Crystal, Case, Functional, Remark, Result
[Pd(NH₂OH)₂(H₂O)₂]2+ (solvent: water), "square planar, singlet, ligand bound by 2 amine N, protonated at O on N ×2; ligand, in any protonation state: hydroxylamine", B3LYP-D4/C-PCM with no outer waters, -, O–H bond length of the H with the most positive partial charge 0.974 angstrom; zero-point energy (ZPE) 364.5 kJ/mol; coordination number of the Pd center 4
bare (0001) face of ruthenium, "H2O adsorbed on a full inhibitor layer of butanethiol (bound by BuSH → C4H9S* + ½ H2; 5.7 per nm²), 1.57 nm² surface unit cell", r²SCAN+rVV10, -, dipole moment change per cell upon adsorption (positive end outward = positive) -0.01 e Å; work function change upon adsorption 0.00 eV; ΔE_ZPE of adsorption 0.08 eV; harmonic adsorption entropy at 250 °C and 1 bar -136 J/(mol K)
gaseous CF2Br, name: bromodifluoromethyl radical, B2GP-PLYP-D3(BJ)//ωB97X-D3(BJ), not checked against measurements, vertical ionization energy 9.74 eV; EA_v 0.70 eV; adiabatic electron affinity E_ea 2.19 eV; vertical detachment energy of the anion 3.67 eV
CCCC adsorbed on an aluminum-terminated γ-TiAl(110) slab, -, RPBE//rev-vdW-DF2, the same calculation in rev-vdW-DF2 missed its lab check, formation energy relative to CH₄(g) and H₂(g) 6.92 eV
gas-phase reaction CF3CHO → CF3CO + H, -, a collision-limit estimate on r²SCAN-D4//PBE0-D3(BJ) with Lindemann falloff, not checked against measurements, "upper bound on the rate constant as log10(k/s⁻¹), 300 °C, 100 Pa N₂ -16.7"
(CH₃)₂NNH₂* → N(CH₃)₂* + NH₂* on Ir(111) precovered with 11.6 F atoms/nm², 1.03 nm² surface supercell, rev-vdW-DF2, -, "transition-state N–N bond length for the bond being broken 2.76 angstrom; imaginary frequency of the transition state (magnitude, rigid slab) 56 cm⁻¹; net atomic Bader charges summed over the adsorbate in the transition state 0.31 e; ZPE correction to the forward barrier -0.18 eV"
surface reaction CCO_ads → C2_ads + O_ads on single-crystal Co(0001), -, harmonic transition-state theory on rev-vdW-DF2, this method missed its lab check on barriers, "log₁₀ of the forward rate constant k_f (s⁻¹) at 200 °C -7.4; log₁₀ of the forward rate constant k_f (s⁻¹) at 300 °C -4.1; log₁₀ of the forward rate constant k_f (s⁻¹) at 400 °C -1.7; lg(k_rev/s⁻¹) at 300 °C, site-normalised, unit coverages -2.6"
HfO₂/nitrided SiO₂/Si(001), Si atom (bonded to 4 Si at 2.35 to 2.36 Å; 7.1 Å into the Si from the Si/SiO2 interface at the channel's lower face) in a stack, r²SCAN ΔSCF on HSE06 geometries, atoms' shifts narrowly missed their lab check; one small model of the interface; the frozen core made Si's shifts 12% too large in test molecules, core-level shift (CLS) of Si 2p from its mean binding energy at interior sites of the silicon layer 0.00 eV
substitutional N on the O site in amorphous In-Zn-O (In:Zn = 2:1), "in place of an O atom that was bonded to Zn at 1.96 and 2.04 Å and In at 2.13 and 2.20 Å, Fermi level at the bottom of the conduction band, with 1/2 N₂ and 1/2 O₂ as references", HSE06, "a learned potential made the glass; not checked against measurements, and a related check on crystals missed; one site in one model", formation energy in charge state +1 5.51 eV; formation energy in charge state -1 4.29 eV
the gas-phase dissociation CCl2Br⁺ → CCl2⁺ + Br, -, ωB97M-V//ωB97X-D3(BJ), not checked against measurements, ΔE_diss(0 K) 3.37 eV
gas-phase reaction Al2H2(CH3)4 → 2 AlH(CH3)2, -, PBE0-D3(BJ), not checked against measurements, "enthalpy of dissociation at 298 K 153.4 kJ/mol; ΔS_rxn (298 K, 1 bar) 192 J/(mol K)"
"hydroxylated ZrO₂(-111) in the monoclinic phase, with 4.5 bridging OH/nm²", "reaction O-H* + MoCl5 → O-MoCl4* + HCl at a full inhibitor layer of butylphosphonic acid (bound by BuPO3H2 + OH* → PC4H10O3* + H2O; 4.5 per nm²), less one molecule per cell,, 1.33 nm² surface unit cell", optB88-vdW//r²SCAN+rVV10, "not checked against measurements; a surface atom is drawn up, over an unknown barrier; other bonds change too; the reference layer relaxed to a lower form; the separated products may be too high", overall energy change of reaction from isolated reactants to isolated products -1.10 eV